Formula & Case & Functional & Remark & Binding energy (positive if bound) relative to interstitial F 4.8 Å into the amorphous Al2O3 (Fermi level at the VBM of amorphous In3GaZn2O8) [eV] & Binding energy (positive if bound) relative to interstitial F 4.8 Å into the amorphous Al2O3 (Fermi level at mid-gap of amorphous In3GaZn2O8) [eV] & Binding energy (positive if bound) relative to interstitial F 4.8 Å into the amorphous Al2O3 (Fermi level at the CBM of amorphous In3GaZn2O8) [eV] \\
\hline
an O vacancy with added F near the interface of amorphous Al2O3 on amorphous In3GaZn2O8 & 5.2 Å into the amorphous Al2O3 from interface 1 & r2SCAN meta-GGA & one site in one model; a nearby site is lower; a lower state of another sort isn't counted; a lower structure may be missing; not checked against measurements & 2.10 & 2.10 & 2.10 \\